Simulation summary

According to LAK on r2SCAN geometries, an O atom (bonded to 3 Ga; 3.11 Å from the defect) at an O vacancy (charge 0; the missing O was bonded to 3 Ga; nearest metals Ga at 1.5 Å, Ga at 1.6 Å, Ga at 2.6 Å, Ga at 3.5 Å and Zn at 3.5 Å) in amorphous mixed oxide of indium, gallium and zinc in the atomic proportions 1:4:1 (remark: such values missed their lab check; a learned potential made the glass; the sign means little, as η is near 1) has a ¹⁷O quadrupole coupling constant (C_Q) of 3.64 MHz.

According to ωB97M-V/SMD//B3LYP-D4, the first transition state in the aqueous oxidation of the Si-H bond of Si(OSiH3)(SiH3)2-H (a cluster model of silicon's native oxide) by H2O2 with HF (3 further explicit waters, etchant at 1 mol/L, its parts already together, multistep oxidation; at this point: Si-O forms and 3 H transfers) has a Wiberg bond index of the Si–H bond to the leaving group of 0.90, an IAO net charge q(Si) of the central atom of 0.68 e, an IAO partial charge of the leaving hydrogen atom of -0.17 e and a Wiberg bond order of the Si–O bond being formed of 0.44.

According to rev-vdW-DF2, the reaction Zr(N(CH3)2)3Cp(g) + 9/2 SiH2Cl2(g) → ZrSi2(s) + 3 CH3NCH2(g) + 5/2 SiCl2(g) + 5/2 C2H4(g) + 3/2 H2(g) + 4 HCl(g) (remark: this method missed its lab check, putting depositions too far uphill) has an E_elec(products) − E_elec(reactants) of 10.28 eV, a Gibbs free energy change at 200 °C for gaseous reactants and products each at 1 bar of 4.27 eV, a Gibbs free energy change at 300 °C for gaseous reactants and products each at 1 bar of 3.12 eV and a Gibbs free energy change at 400 °C for gaseous reactants and products each at 1 bar of 1.97 eV.

At the r2SCAN on r2SCAN+rVV10 geometries level, a Si atom (in C5H13O2Si; bonded to 2 O and C, and to W of the surface) of reacted Si(nPr)(OMe)3 (split into C5H13O2Si (on W) and CH3O (on W)) on bare W(110) surface (adsorbate coverage of 0.67 per nm²) (remark: other products may be lower) shows a Bader effective charge of silicon in the ground state of 1.89 e, a Bader charge of Si with the core hole (hole charge included) of 1.43 e and a Bader electron gain ΔN of the adsorbate in response to core ionization (overestimates the transferred charge) of 0.93.

At the r2SCAN with semicore states level, an In atom (bonded to 6 O at 2.04 to 2.36 Å) in non-crystalline In-Zn oxide of metal composition In:Zn = 5:1 (non-defective cell, melt-quench realization 3) (remark: such values missed their lab check, which had only other elements; a learned potential made the glass) shows a ¹¹⁵In NQCC (C_Q) of -196 MHz.

According to harmonic transition-state theory on RPBE//rev-vdW-DF2, the reaction O2* → 2 O* on Ir(211) precovered with 1.8 CH2CHCH2 per nm² (1.09 nm² cell) (remark: no saddle was found on the path) has a log10(k_f/s⁻¹) at 200 °C of 12.9, a log10(k_f/s⁻¹) at 300 °C of 13.0, a log10(k_f/s⁻¹) at 400 °C of 13.1 and a log10 of the reverse rate constant in s⁻¹ at 300 °C, per site at unit coverages of -7.7.

At the ωB97X-D3(BJ) level, the gas-phase reaction WF6 + Si(OOH)(OSiH3)3 → W(OOSi(OSiH3)3)F5 + HF (second reactant: a molecular model of a hydroperoxide; surface modeled: silica) (remark: the new group bends back onto the metal, which a surface may not allow) shows a S(products) − S(reactants) at 298 K and 1 bar of -38.9 J/(mol K) and a reaction zero-point energy change ΔE_ZPE of -6.5 kJ/mol.

At the LAK on r2SCAN geometries level, a Ga atom (bonded to 5 O; 3.71 Å from the defect) at an O vacancy holding one H (charge -1; as H on metal; the missing O was bonded to 2 In and 2 Zn; nearest metals In at 1.7 Å, In at 2.1 Å, Zn at 2.3 Å, Zn at 2.3 Å and In at 3.2 Å) in amorphous mixed oxide of indium, gallium and zinc in the atomic proportions 4:2:3 (remark: such values missed their lab check; a learned potential made the glass; metals trap two of the electrons, and in HSE06 such forms are almost never as stable as charge +1) shows a nuclear quadrupole coupling constant C_Q of ⁷¹Ga of 17.0 MHz.

At the rev-vdW-DF2 level, a bilayer of ZrSSe (Se-Zr-S from the bottom) on ZrSSe (S-Zr-Se from the bottom) in AbC CbA stacking (sites lettered from the bottom, anions in capitals) (remark: not checked against measurements; sensitive to the choice of valence shells) shows an E_tot − E_tot(AbC AcB stacking) of 71.94 meV per unit cell and a d_int (distance between the layers' facing atomic planes) of 3.604 Å.

At the DD-r2SCAN level, Mo on Zr's site in monoclinic ZrO2 in P21/c (in its lowest form at each charge) (remark: not checked against measurements) shows a lowest eigenvalue of the elastic dipole tensor in charge state +2, with the Fermi level at the VBM (positive for lattice expansion) of -13.9 eV, a second-largest principal value of the elastic dipole tensor P_ij at q = +2 with the Fermi level at the valence band edge (positive sign for expansion) of -6.3 eV and a P_1 in the +2 charge state for E_F = E_v (elastic dipole principal values ordered P_1 ≥ P_2 ≥ P_3, positive for dilatation of the crystal) of -1.7 eV.

According to r2SCAN+rVV10, wurtzite-type Al₀.₇₅Sc₀.₂₅N with magnesium substituted on 8.33% and titanium on 8.33% of the cation sites (zero external stress, single Al₂₈Sc₁₂Ti₄Mg₄N₄₈ SQS cell, lowest-lying free (unconstrained) switching path found, 48-f.u. cell) has a saddle-point volume per cation site of 22.05 Å^3, a lattice parameter ratio c/a of the transition-state structure of 1.300 and a calculated bandgap (at the transition state) of 1.5 eV.

According to r2SCAN on r2SCAN+rVV10 geometries, a Si atom (bonded to H and 3 C) of intact adsorbed SiHMe3 on bare Si0.5Ge0.5(100), with buckled dimers (p(2×2)) (coverage 0.82 per nm²) (remark: one random arrangement of the alloy) has a Bader effective charge of silicon in the ground state of 2.72 e.

According to transition-state theory on HSE06-D3(BJ)//r2SCAN+rVV10, the reaction O-H* + TiCl4 → O-TiCl3* + HCl (first ligand exchange) on hydroxylated rutile SnO₂(110) (4.7 terminal OH nm⁻², 4.7 bridging OH nm⁻²) (1.29 nm² surface cell) (remark: r2SCAN+rVV10 missed its lab check on barriers; sensitive to the slab's thickness; the saddle may be that of another motion) has a log10(k/s⁻¹) from an intermediate at 100 °C of 1.7, a log10(k/s⁻¹) from an intermediate at 200 °C of 4.4, a log10(k/s⁻¹) from an intermediate at 300 °C of 6.2 and a log10(k/s⁻¹) from an intermediate at 400 °C of 7.5.

At the r²SCAN level, O on N's site next to interstitial H in h-BN in P63/mmc (at the measured lattice, charge 0, atom: B with 1 H at 1.19 Å, 2 N at 1.49 Å and 1 O at 1.72 Å, 1.2 Å from the defect) shows a ground-state partial charge on boron from Bader analysis of 2.14 e and a Bader charge difference Δq of B (defective minus pristine crystal) of -0.08 e.

According to r²SCAN, an H atom (neighbours In at 1.87 Å (which has 5 O), Zn at 1.93 Å (4 O); nearest O at 2.58 and 2.66 Å) at an O vacancy holding one H (charge -1; as H on metal; the missing O was bonded to 1 In, 1 Ga and 1 Zn; nearest metals Ga at 1.8 Å, Zn at 1.9 Å, Zn at 2.5 Å, In at 2.7 Å and Ga at 3.6 Å) in amorphous mixed oxide of indium, gallium and zinc in the atomic proportions 2:1:2 (remark: such values missed their lab check, which had only other elements; a learned potential made the glass; it may ionize in a larger cell; metals trap two of the electrons, and in HSE06 such forms are almost never as stable as charge +1) has a ²H quadrupolar coupling constant (C_Q) of 0.034 MHz and a quadrupole asymmetry parameter η of 0.74.

According to HISS, an O vacancy with added NH near the interface of amorphous Al₂O₃ on amorphous SiO₂ (z = 1.2 Å into amorphous Al₂O₃, with z = 0 at interface 1) (remark: one site in one model; a metastable level in HSE06; the passivant doesn't stay bonded at the defect; the same calculation in HSE06 missed its lab check) has an E(+2/+1) − E_V, with E_V of amorphous Al₂O₃ of 1.90 eV and an E(+1/0) − E_V, with E_V of amorphous Al₂O₃ of 1.82 eV.

At the PBEsol on r2SCAN+rVV10 geometries level, a free-standing (001) film of 6 cation layers cut from polar orthorhombic (Pca21) Hf0.5Zr0.5O2 (polar axis c, Hf and Zr in alternate planes, with 1 × (O replaced by 2 Cl) on each face per 26 Å² cell, faces named by its polarization as cut) (remark: not checked against measurements; the film left that phase as it relaxed, and what it became depends on the search) shows an electron potential energy in vacuum outside the positive polar surface minus that outside the negative one of -0.16 eV.

At the r2SCAN+rVV10 level, one B atom on free-standing monolayer h-BN with a six-atom hole (one ring) whose 6 rim atoms each carry one H (at the transition state for passing through) (remark: bonds of the sheet break open; changing places with one of the sheet's atoms may be far easier) shows a distance along the surface normal from the sheet mid-plane of 1.08 Å, a net Bader charge of boron of 0.79 e, an atomic magnetic moment of B, integrated over the PAW sphere of 0.18 μB, a shortest distance between the guest B and the H atoms of the sheet of 1.26 Å, a shortest distance between the guest B and the N atoms of the sheet of 1.53 Å and a shortest distance from the guest B to the sheet's B of 1.68 Å.

According to HSE06 on r2SCAN geometries, Cu in an interstitial site at the In core of the perfect 60° dislocation in cubic indium phosphide in No. 216 (Burgers vector 1/2⟨110⟩, line along ⟨110⟩, glide plane (111), core structure: glide set, with a 5/7 ring and a single period, one defect per 16.7 Å of line) (remark: the same calculation in r2SCAN missed its lab check in Si; includes the potential of a charged line, which depends on the cell) has a dislocation binding energy of the defect with charge +1, positive if attractive of 0.08 eV.

At the r2SCAN-D4//ωB97X-D3(BJ) level, the gas-phase ion-pair formation e⁻ + AlMe(NMe2)2 → AlMe(NMe2)⁻ + NMe2⁺ (rearranged) + e⁻ (remark: not checked against measurements) shows a thermochemical threshold E_th(0 K) of 8.74 eV.

According to LC-ωPBE-D3(BJ)/SMD//B3LYP-D4, the cleavage of the Si–O bond in the oxynitride cluster model Si(NH₂)₂(OH)–OSiH₃ of silicon oxynitride by F⁻ and NH₄⁺ in water (3 additional explicit water molecules, 1 M preassociated etchant, associative pathway) (remark: this method missed its lab check) has a Gibbs free energy change for forming the third intermediate (adduct) from the isolated reactants at 25 °C of -28.9 kJ/mol, a G_rel of the 4th TS (Si–O bond-breaking step, 25 °C, separated reactants as reference) of 39.2 kJ/mol and a ΔG(separated reactants → product complex) at 25 °C of 3.5 kJ/mol.

According to PBEsol (partly with r2SCAN force constants) + T-matrix and Boltzmann transport, interstitial F in zinc-blende AlAs in F-43m (charge -1, no free-carrier scattering, 1e20 defects/cm³, 300 K, relaxation-time approximation) (remark: the same calculation in r2SCAN missed its lab check on dopants that give free carriers; the defect's scattering is probably a little low) has a phonon frequency at 50% cumulative lattice thermal conductivity of 1.5 THz and a phonon MFP at 50% thermal conductivity accumulation of 400 nm.

According to r2SCAN+rVV10, polar orthorhombic Hf₀.₅Zr₀.₅O₂ (space group 29) with cation-site Er at 6.25% and compensating O vacancies on 1.56% of the O sublattice (-2% biaxially strained (111) film, disorder represented by a single Hf₁₅Zr₁₅Er₂O₆₃ SQS, concerted polarization flip via Pbcm as the oxygens pass between cations from one side of their plane to the other) has an average anion displacement relative to the cations of 0.680 Å and a path-averaged Z* per anion of -2.02 e.

At the r²SCAN level, vacancy-mediated platinum diffusion in hexagonal zirconium in No. 194 (substitutional on the Zr site, paired with V_Zr) shows a Pt magnetic moment at the saddle point of 0 μB, a relaxation volume ΔV_rel at the transition state of -17.1 Å^3 and a shortest Pt-Zr interatomic distance at the saddle point of 2.63 Å.